First-principles data

Crystal; Symmetry; Functional; max. longitudinal piezo coefficient e [C/m²]; Maximum d33 over all directions [pC/N]; Largest shear piezoelectric modulus d [pC/N]; Magnitude of the hydrostatic piezoelectric coefficient dh [pC/N]; Maximum longitudinal piezoelectric voltage coefficient g33* [mV m/N]; Largest squared thickness coupling factor [%]
lead tetraborate (PbB₄O₇); No. 31; r2SCAN meta-GGA; 0.84; 2.5; 4.3; 5.0; 20.1; 1.6
SnGeSe₄; No. 112; r2SCAN+rVV10 and r2SCAN; 0.06; 3.0; 13.2; 0.0; 31.7; 0.1
silver indium telluride (AgIn₅Te₈); No. 111; r2SCAN+rVV10 and r2SCAN; 0.19; 4.8; 8.7; 0.0; 42.5; 0.6
SnGeSiO6; P312; r2SCAN meta-GGA; 0.13; 0.5; 1.1; 0.0; 4.8; 0.0
magnesium manganese antimonide (Mg₅MnSb₄); No. 156; r2SCAN+rVV10 and PBEsol+U; 0.15; 4.1; 7.4; 0.5; 17.6; 0.1
PtSi₃P₂; No. 1; r2SCAN meta-GGA; 0.32; 1.5; 2.4; 0.2; 9.3; 0.2
scandium zirconate (Sc₄Zr₃O₁₂); No. 1; r2SCAN meta-GGA; 0.11; 0.5; 1.2; 0.4; 2.3; 0.0
MnFe(PO₄)₂; No. 31; r2SCAN+U and HSE06; 0.46; 3.0; 1.9; 11.2; 34.4; 2.5
Na3Y(CO3)3; Ama2; r2SCAN meta-GGA; 0.30; 3.6; 8.1; 0.8; 64.4; 1.3
Cu2MnHfS4; I-42m; r2SCAN and PBEsol+U; 0.13; 2.8; 4.9; 0.0; 29.4; 0.2
BaGa2As2O7; R32; r2SCAN meta-GGA; 0.22; 3.6; 7.2; 0.0; 33.4; 0.4
Sr3Al3Ge2SbO14; P321; r2SCAN meta-GGA; 0.41; 4.9; 9.8; 0.0; 55.4; 1.2
zinc(II) oxide (ZnO); No. 186; r2SCAN meta-GGA; 1.06; 8.3; 13.9; 0.0; 86.3; 5.4
magnesium chromium nitride (Mg₃CrN₄); No. 31; r2SCAN meta-GGA; 1.24; 13.1; 15.6; 1.9; 102; 7.6
MnCrTi(PO₄)₃; No. 161; r2SCAN+U and HSE06; 0.16; 0.9; 1.7; 0.7; 10.3; 0.1
Rb₂Ca₂Si₃O₉; No. 7; r2SCAN meta-GGA; 0.30; 5.0; 10.9; 2.0; 82.2; 1.5
K₃La(AsO₄)₂; No. 4; r2SCAN meta-GGA; 0.40; 5.5; 8.0; 1.7; 47.0; 1.5
Ba4SbAsO; I4mm; r2SCAN+rVV10 and r2SCAN; 0.40; 7.9; 7.4; 2.8; 53.1; 1.6
MnGa₂Te₃S; No. 1; r2SCAN+rVV10 and PBEsol+U; 0.10; 2.3; 4.9; 1.3; 22.9; 0.1
barium magnesium bismuth antimonide (BaMg₂BiSb); No. 156; r2SCAN+rVV10 and r2SCAN; 0.00; 0.1; 0.3; 0.2; 1.0; 0.0
AuAsO₄; No. 82; r2SCAN meta-GGA; 0.26; 4.0; 9.3; 0.0; 65.3; 1.0
Fe₂AsP₃; No. 6; r2SCAN meta-GGA; 0.14; 0.5; 0.9; 0.5; 1.6; 0.0
AgAlTeSe; No. 9; r2SCAN+rVV10 and r2SCAN; 0.21; 4.5; 10.3; 0.7; 53.9; 0.6
LiTlHPO₃; No. 5; r2SCAN+rVV10 and r2SCAN; 0.21; 5.5; 11.3; 0.6; 55.1; 0.8
PdVO4; I41md; r2SCAN+U and HSE06; 0.48; 2.2; 2.7; 0.8; 13.2; 0.3
barium calcium arsenide (BaCaAs₂); No. 187; r2SCAN+rVV10 and r2SCAN; 0.06; 1.4; 2.8; 0.0; 15.6; 0.1
Zr₂Se₃S; No. 31; r2SCAN+rVV10 and r2SCAN; 0.06; 3.9; 10.8; 1.7; 33.4; 0.2
8H-silicon carbide; -; r2SCAN meta-GGA; 0.03; 0.1; 0.2; 0.0; 0.9; 0.0
RhSi₃P₃; No. 4; r2SCAN meta-GGA; 0.04; 0.2; 0.9; 0.2; 1.3; 0.0
thiospinel CuFeCr₄S₈; -; r2SCAN+U and HSE06; 0.03; 0.3; 0.6; 0.0; 2.9; 0.0
yttrium magnesium tin oxide (Y₂MgSnO₆); No. 146; r2SCAN meta-GGA; 1.96; 13.0; 10.2; 11.6; 86.7; 16.1
AgAlP₂S₆; No. 5; r2SCAN+rVV10 and r2SCAN; 0.04; 0.8; 2.3; 0.1; 13.7; 0.0